Simulation summary

LC-ωPBE gives a Si dangling bond (backed by two Si and one Ge, a model of the Pb1 centre) near the interface of SiO2 layer on Si0.75Ge0.25(001) strained to match silicon in-plane (1.0 Å into the Si0.75Ge0.25 from interface 1, total charge 0, reaction: Si• + H2S → Si-SH + H) (remark: one path at one site in one model; the bonds that change differ from those named; an end point may not be fully relaxed; not checked against measurements) an Ea (forward) of 1.71 eV, a back-reaction barrier, Eb,rev of 0.26 eV and an EFS − EIS of 1.46 eV.
HSE predicts that a Ge dangling bond (backed by two Ge and one Si) near the interface of SiO2 on relaxed Si0.25Ge0.75(001) (0.5 Å into the Si0.25Ge0.75 from interface 2, total charge 0, reaction: Ge• + NH3 → Ge-NH2 + H) (remark: one path at one site in one model; the bonds that change differ from those named; the released atom ends up bonded, not free; an end point may not be fully relaxed; the reactants have a lower arrangement; not checked against measurements) has an Ea (forward) of 1.09 eV and an EFS − EIS of 0.63 eV.
r²SCAN predicts that a dangling bond of Si3≡C• type near the SiO2 interface with both polar faces of 4H-SiC (model 2) (0.8 Å into the 4H-SiC from interface 2, the C face, (000-1), of 4H-SiC against SiO2, total charge 0, reaction: C• + H2 → C-H + H) (remark: one path at one site in one model; the same calculation in HSE06 missed its lab check) has an Ea (forward) of 0.03 eV, a back-reaction barrier, Eb,rev of 0.21 eV and an EFS − EIS of -0.17 eV.
RPBE gives silicon dangling bond with two Si neighbors and one O neighbor, near the interface between Si(001) and Al2O3 (0.6 Å into the Si from interface 2, the lower (001) face of Si against Al2O3, total charge 0, reaction: Si-H → bare Si + H on a nearby anion) (remark: one path at one site in one model; the same calculation in HSE06 missed its lab check) an Ea (forward) of 1.85 eV, a back-reaction barrier, Eb,rev of 0.31 eV and an EFS − EIS of 1.54 eV.
HSE predicts that a near-interface Ge dangling bond with two Si and one Ge back-bonds at SiO2 on strain-relaxed Si0.5Ge0.5(001) (0.9 Å into the Si0.5Ge0.5 from interface 1, total charge 0, reaction: Ge• + H2S → Ge-SH + H) (remark: one path at one site in one model; the released atom ends up bonded, not free; not checked against measurements) has an Ea (forward) of 0.66 eV, a back-reaction barrier, Eb,rev of 0.34 eV and an EFS − EIS of 0.33 eV.
HISS gives the •As(Ga2As) dangling bond near the Al2O3/GaAs(001) interface with As termination (1.2 Å into the GaAs from interface 1, the upper As-terminated (001) face of GaAs against Al2O3, total charge -1, reaction: As-H + H in a bond of the channel → bare As + H2) (remark: one path at one site in one model; the bonds that change differ from those named; more than one step, with one saddle converged; not checked against measurements) an Ea (forward) of 1.50 eV and a back-reaction barrier, Eb,rev of 1.30 eV.